Compound; Space group; Method; Energy offset between the first and second valence bands [eV]
Na3S3Si; P21/c; r2SCAN; 0.10
O3PdSr; Pnma; r2SCAN; 0.00